First-principles data

formula	space group	theory	remark	alloy formation enthalpy from the P42/mnm parent compounds NiTa₂O₆ and NiTa₂S₆ [meV atom⁻¹]
NiTa2S2O4	Cm	r2SCAN meta-GGA	doubtful: the cell and its end members may not have kept one structure	126.6
Ni₂Ta₄S₇O₅	Amm2, orthorhombic	r2SCAN meta-GGA	doubtful: the cell and its end members may not have kept one structure	107.6